DFT results

Crystal; Space group; Functional; Calculated band gap [eV]
cubic Ca₂ZnGa; Fm3̄m; r2SCAN meta-GGA; 0.0
Ni2Al; Cmc21; r2SCAN-L; 0.0